[HISS] V_Si defect near SiO2-covered Si(001) (model 3), 3.3 Å into Si from interface 2, 4-fold Si-coordinated site (remark: one site in one model; shallow levels aren't counted; the defect moves or rebonds away from this site; a nearby site is lower; a lower state of another sort isn't counted): ground-state charge state in the p-type limit (EF at the Si VBM) = 1 e, most stable charge state for a Fermi level at the Si conduction-band edge = -2 e